DFT results

We ran r²SCAN on the (110) surface of BaRuGa3 (space group Pm-3m) and found that its surface energy is 0.96 J/m². When the (321) surface of A15 Zr3Au (space group Pm-3n) is calculated with r²SCAN, the surface energy is 1.91 J/m². We ran r²SCAN on a (2 2 1)-oriented B2 RhSm surface and found that its surface energy is 1.28 J/m². When a (0 1 0)-oriented NiMg11Y surface (space group C2/m, No. 12) (spin-unpolarized) is calculated with r²SCAN, the surface energy is 0.85 J/m². We ran r²SCAN on the (011) surface of Sm3WO7 (space group C2221) and found that its surface energy is 0.90 J/m². When a (1 0 0)-oriented AlIrV6 surface (space group Pm-3, No. 200) is calculated with r²SCAN, the surface energy is 2.74 J/m². When a (10-11)-oriented Lu2Se surface (space group P6_3/mmc, No. 194) is calculated with r²SCAN, the surface energy is 0.99 J/m². We ran r²SCAN on a (2 1 0)-oriented PdRhNb6 surface (space group Pm-3, No. 200) and found that its surface energy is 2.58 J/m². When the (211) surface of Mg7BeGa16Si8As32 (space group I-42m) is calculated with r²SCAN (remark: may be polar), the surface energy is 0.89 J/m². When the (101) surface of ScNiSn (space group Pnma) (no spin) is calculated with r²SCAN, the surface energy is 1.23 J/m². When a (1 0 0)-oriented spinel Al5CuS8 surface is calculated with r²SCAN, the surface energy is 0.44 J/m². We ran r²SCAN on a (21-30)-oriented Bi2NiHf6 surface (space group P-62m, No. 189) (spin-unpolarized) and found that its surface energy is 1.53 J/m².